Simulation summary

With rev-vdW-DF2, we obtain for ZnCl2 on Cu(111) (remark: some starts fell apart, so it may be short-lived) a closest Zn(ads)–Cu(surf) contact of 2.47 Å, a closest Cl(ads)–Cu(surf) contact of 2.45 Å and a Zn-Cl bond length of the adsorbed species of 2.32 Å. Calculations on polar Pca2₁ Hf0.5Zr0.5O2 containing Gd on 6.25% of cation sites together with compensating O-site vacancies on 1.56% of O sites (single-domain (111) epitaxial film at 0% in-plane biaxial strain, single Hf15Zr15Gd2O63 SQS, 1 ∥ long axis, 3 ∥ polarization defined relative to the fluorite phase) with r2SCAN+rVV10 (remark: not checked against measurements) yield a piezoelectric constant e33 of -1.45 C/m2, a piezoelectric constant e31 of -1.34 C/m2, a piezoelectric constant e32 of -1.61 C/m2, a piezoelectric constant e15 of -0.19 C/m2 and a piezoelectric constant e24 of 0.66 C/m2. Calculations on a C atom (bonded to 1 C at 1.57 Å and 3 Si at 1.94 to 1.95 Å; 1.7 Å from the defect's centre; 3.2 Å into the 4H-SiC from the interface at the C face (000-1) of 4H-SiC) at a Si vacancy (charge +1; spin moment 1 μB; 3.9 Å into the 4H-SiC from the interface at the C face (000-1) of 4H-SiC) in a stack of SiO2 on the polar faces of 4H-SiC (model 4) with PBEsol ΔSCF on HSE06 geometries (remark: atoms' shifts narrowly missed their lab check; one small model of the interface; atoms move off their sites) yield a carbon 1s chemical shift excluding final-state screening, referred to the average photoemission line inside the defect-free SiC (4H polytype) of 1.23 eV and a C 1s final-state shift with respect to the mean line in the interior of pristine 4H-SiC of -0.07 eV. With r2SCAN+rVV10 + transition-state theory with a kT/h prefactor, we obtain for a Si dangling bond (backed by three Si, a centre of the Pb family) near the interface of SiO2 on (001) silicon (model 3) (0.9 Å into the Si from interface 1, total charge 0, reaction: Si• + H2 → Si-H + H) (remark: one path at one site in one model; the released atom ends up bonded, not free; the same calculation in HSE06 missed its lab check) a log₁₀ of the forward reaction rate (s⁻¹) including zero-point energy at 125 °C of 0.3, a log₁₀ of the forward reaction rate (s⁻¹) including zero-point energy at 400 °C of 5.7, a log10(k_rev/s⁻¹) with zero-point energy correction at 125 °C of 6.8 and a log10(k_rev/s⁻¹) with zero-point energy correction at 400 °C of 9.5. Calculations on the Vac_Si–H_i center in 4H-SiC (4H polytype, charge -2, spin 1/2, on the quasi-cubic site of Si, about C1 symmetry, nucleus: Si with 4 C at 1.84 to 1.90 Å, 1.84 Å from the atom with the most spin) with HSE06 (remark: the isotropic part lacks core polarization) yield a ²⁹Si A-tensor principal component of least magnitude of 28.9 MHz, a ²⁹Si hyperfine parameter A2 (principal values ordered by magnitude) of 31.2 MHz and a largest-magnitude principal component of A(²⁹Si) of 33.7 MHz. Calculations on CH3CO on Ru(0001) with r2SCAN+rVV10//rev-vdW-DF2 (remark: the same calculation in rev-vdW-DF2 missed its lab check) yield a formation energy taking CH4(g), H2O(g) and H2(g) as reference states of 1.53 eV. With ωB97M-V//ωB97X-D3(BJ), we obtain for the gas-phase dissociation Zr(NH2)(NMe2)2 → Zr(NH2)(NMe2) + NMe2 (remark: not checked against measurements; a ground state's spin is unsure; spin-contaminated) a bond dissociation energy at 0 K of 3.93 eV. Calculations on F2 on amorphous Al2O3 (7.2 F per nm²) (not dissociated, surface concentration 0.90E14 cm-2) with ωB97M-V//r2SCAN+rVV10 (remark: not checked against measurements; one small patch, and a learned potential made the glass; the surface is metastable, as it has a lower form; at best metastable, as a reacted form is lower in r2SCAN+rVV10) yield an electronic adsorption energy ΔE_ads, exothermic negative of -0.11 eV. Calculations on a full inhibitor layer of (3-aminopropyl)triethoxysilane (bound by APTES + H* → SiC7H18NO2* + C2H6O) on amorphous SiO2 surface with an OH density of 4.1 nm⁻² (A = 1.45 nm², θ = 1.4 molecules nm⁻²) with r2SCAN+rVV10 (remark: one patch of a glass that a learned potential made; the slab has a lower form) yield a diameter of the largest gap after removing the most weakly bound molecule of 7.3 Å, a van der Waals footprint of the molecules as a fraction of the surface area of 0.75, a largest opening diameter of 3.0 Å and a mean molecular height above the surface, measured to the topmost atom of 4.1 Å. With RPBE//rev-vdW-DF2, we obtain for the reaction 2 Ru(dmbd)(CO)3(g) + 6 SiH3Cl(g) → Ru2Si3(s) + 3 SiCl2(g) + 6 C2H2(g) + 6 CO(g) + 13 H2(g) (dmbd: 2,3-dimethylbutadiene) (remark: this method missed its lab check, putting depositions too far uphill) an electronic contribution to the reaction energy of 20.00 eV, a reaction Gibbs energy at 200 °C with all gaseous species at partial pressures of 1 bar of 4.89 eV, a reaction Gibbs energy at 300 °C with all gaseous species at partial pressures of 1 bar of 2.18 eV and a reaction Gibbs energy at 400 °C with all gaseous species at partial pressures of 1 bar of -0.54 eV. With rev-vdW-DF2, we obtain for atomic I adsorbed on Ni/Si-terminated NiSi(111) precovered with 1.9 (Cp) per nm² (slab area 1.54 × 10⁻¹⁴ cm² per cell) (remark: this method missed its lab check on clean surfaces; the clean surface's cell may differ in width) a weakening of adsorption relative to the clean surface (positive if weaker) of -0.16 eV. With ωB97M-V//ωB97X-D3(BJ), we obtain for the gas-phase dissociation SnMeBr2⁺ → SnBr2 + CH3⁺ (remark: not checked against measurements) an energy change on dissociation at 0 K of 3.19 eV.